Calculated properties

With r2SCAN, we obtain for Pt replacing Ti (Pt_Ti) in rutile TiO2 (charge -2, atom: Pt with 6 O at 2.02 to 2.05 Å, part of the defect) (remark: the ground state's spin is unsure) a net Bader charge on Pt in the ground state of 1.44 e.
Calculations on AlI3 on the Al-precovered (15.8 atoms nm⁻²), Al/Rh-terminated RhAl(110) surface (1.01 nm² cell) with rev-vdW-DF2 (remark: this method missed its lab check on clean surfaces; the surface itself rearranges) yield an adsorption energy ΔE_ads (exothermic negative) of -2.42 eV.
With ωB97M-V/C-PCM//B3LYP-D4 with no outer waters and a literature proton hydration energy, we obtain for the aqueous equilibrium [Sn(C6H6O7)(H2O)] ⇌ [Sn(C6H5O7)(H2O)]⁻ + H⁺ (ligand, in any protonation state: citrate) (remark: the same calculation in ωB97M-V/SMD missed its lab check) an acid dissociation exponent at 25 °C of -1.2.
With r2SCAN+rVV10, we obtain for TaCl5/hydroxylated m-HfO2(001), bridging OH density 7.6 nm⁻² (coverage 0.95 per nm², intact) a length of the shortest adsorbate-to-surface Cl-Hf bond of 2.63 Å, a length of the shortest adsorbate-to-surface Ta-O bond of 1.96 Å, a closest H···Cl hydrogen-bonding contact, surface O-H as donor of 2.08 Å and a maximum change in Ta–Cl bond length upon adsorption of 0.367 Å.